According to r²SCAN+rVV10, C12H16Br2CuN4O2 in P-1 has an electron DOS mass m_de of 13 m₀, a N_c at 300 K of 1.1e+21 per cm³, a ΔE to next CB (same spin) of 1.14 eV, an effective mass of holes of 3.4 m₀, a hole density-of-states effective mass of 3.9 m₀ and a 300 K effective density of valence-band states N_V of 2e+20 per cm³.

According to r2SCAN, Rb₃VO₃S in P2₁/m has an electron DOS mass m_de of 6.6 m₀, a N_c at 300 K of 4.3e+20 per cm³, a CB1–CB2 separation of 0.00 eV, an effective mass of holes of 16 m₀, a hole density-of-states effective mass of 13 m₀ and a 300 K effective density of valence-band states N_V of 1.2e+21 per cm³.

According to r2SCAN, MgGaRhO₄ in P4₁22 has an electron DOS mass m_de of 2.6 m₀, a N_c at 300 K of 1e+20 per cm³, a CB1–CB2 separation of 0.00 eV, an effective mass of holes of 4.0 m₀, a hole density-of-states effective mass of 4.4 m₀ and a 300 K effective density of valence-band states N_V of 2.3e+20 per cm³.

At the r²SCAN+rVV10 level, Tl₂YInCl₆ in R3 shows an electron DOS mass m_de of 3.8 m₀, a N_c at 300 K of 1.9e+20 per cm³, a CB1–CB2 separation of 0.73 eV, an effective mass of holes of 3.5 m₀, a hole density-of-states effective mass of 5.5 m₀ and a 300 K effective density of valence-band states N_V of 3.2e+20 per cm³.

According to r2SCAN, YAgCr2O8 in I-4m2 has an electron DOS mass m_de of 1.6 m₀, a N_c at 300 K of 5e+19 per cm³, a CB1–CB2 separation of 0.15 eV, an effective mass of holes of 3.9 m₀, a hole density-of-states effective mass of 3.2 m₀ and a 300 K effective density of valence-band states N_V of 1.4e+20 per cm³.

According to r²SCAN+rVV10, Hg₇P₄Br₆ in P2₁/c has an electron DOS mass m_de of 0.53 m₀, a N_c at 300 K of 9.7e+18 per cm³, a CB1–CB2 separation of 0.28 eV, an effective mass of holes of 2.4 m₀, a hole density-of-states effective mass of 3.8 m₀ and a 300 K effective density of valence-band states N_V of 1.9e+20 per cm³.

According to r²SCAN+rVV10, K₂LaHoS₄ in P2/m has an electron DOS mass m_de of 0.88 m₀, a N_c at 300 K of 2.1e+19 per cm³, a CB1–CB2 separation of 0.08 eV, an effective mass of holes of 1.1 m₀, a hole density-of-states effective mass of 1.5 m₀ and a 300 K effective density of valence-band states N_V of 4.7e+19 per cm³.

According to r²SCAN+rVV10, C₁₁H₄F₃NS in P-1 has an electron DOS mass m_de of 11 m₀, a N_c at 300 K of 9.2e+20 per cm³, a CB1–CB2 separation of 0.01 eV, an effective mass of holes of 4.9 m₀, a hole density-of-states effective mass of 4.6 m₀ and a 300 K effective density of valence-band states N_V of 2.5e+20 per cm³.

At the r²SCAN+rVV10 level, LiSr2CeTe4 in P2/m shows an electron DOS mass m_de of 0.82 m₀, a N_c at 300 K of 1.9e+19 per cm³, a ΔE to next CB (same spin) of 0.19 eV, a hole density-of-states effective mass of 26 m₀, a 300 K effective density of valence-band states N_V of 3.3e+21 per cm³ and an energy separation to the next valence band of the same spin of 0.54 eV.

According to r²SCAN+rVV10, Fr₂PdCl₅ in P4/mmm has an electron DOS mass m_de of 2.7 m₀, a N_c at 300 K of 1.1e+20 per cm³, a ΔE to next CB (same spin) of 0.25 eV, an effective mass of holes of 0.14 m₀, a hole density-of-states effective mass of 3.1 m₀ and a 300 K effective density of valence-band states N_V of 1.3e+20 per cm³.

According to r²SCAN+rVV10, Cs2PbZnCl6 in Fm-3m has an electron DOS mass m_de of 0.89 m₀, a N_c at 300 K of 2.1e+19 per cm³, a CB1–CB2 separation of 2.13 eV, an effective mass of holes of 0.69 m₀, a hole density-of-states effective mass of 2.0 m₀ and a 300 K effective density of valence-band states N_V of 7.3e+19 per cm³.

According to r²SCAN+rVV10, Na₂BCl₅ in Cm has an electron DOS mass m_de of 11 m₀, a N_c at 300 K of 9.8e+20 per cm³, a CB1–CB2 separation of 1.15 eV, an effective mass of holes of 11 m₀, a hole density-of-states effective mass of 13 m₀ and a 300 K effective density of valence-band states N_V of 1.2e+21 per cm³.

At the r²SCAN+rVV10 level, Sr₂SI₂ in R-3m shows an electron DOS mass m_de of 3.2 m₀, a N_c at 300 K of 1.4e+20 per cm³, a CB1–CB2 separation of 1.67 eV, an effective mass of holes of 1.3 m₀, a hole density-of-states effective mass of 1.8 m₀ and a 300 K effective density of valence-band states N_V of 5.9e+19 per cm³.

According to r²SCAN+rVV10, Cs₆Au₂HCl₃ in C2/m has an electron DOS mass m_de of 0.50 m₀, a N_c at 300 K of 8.8e+18 per cm³, a CB1–CB2 separation of 0.43 eV, an effective mass of holes of 42 m₀, a hole density-of-states effective mass of 14 m₀ and a 300 K effective density of valence-band states N_V of 1.2e+21 per cm³.

According to r²SCAN+rVV10, Y₆NiBr₁₀ in P-1 has an electron DOS mass m_de of 1.2 m₀, a N_c at 300 K of 3.3e+19 per cm³, a CB1–CB2 separation of 0.09 eV, an effective mass of holes of 1.6 m₀, a hole density-of-states effective mass of 2.3 m₀ and a 300 K effective density of valence-band states N_V of 8.8e+19 per cm³.

According to r2SCAN, Sc₃C₂Br in P6₃/mmc has an electron DOS mass m_de of 1.6 m₀, a N_c at 300 K of 5.2e+19 per cm³, a CB1–CB2 separation of 0.00 eV, an effective mass of holes of 1.2 m₀, a hole density-of-states effective mass of 3.8 m₀ and a 300 K effective density of valence-band states N_V of 1.9e+20 per cm³.